With r2SCAN, we obtain for Al_Ga with added F near the a-Al$_2$O$_3$/a-InGaZnO$_4$ interface (0.4 Å into the amorphous InGaZnO4 from interface 1) (remark: one site in one model; includes a wider rearrangement of the stack; not checked against measurements) an E$_b$ (positive if bound) vs. interstitial F 6.3 Å into amorphous InGaZnO$_4$, E$_F$ at the valence band maximum of amorphous InGaZnO$_4$ of 0.30 eV, an E$_b$ (positive if bound) vs. interstitial F 6.3 Å into amorphous InGaZnO$_4$, E$_F$ at mid-gap of amorphous InGaZnO$_4$ of -0.10 eV and a binding energy relative to interstitial F 6.3 Å into amorphous InGaZnO$_4$, bound positive, Fermi level at the amorphous InGaZnO$_4$ conduction band edge of -0.10 eV.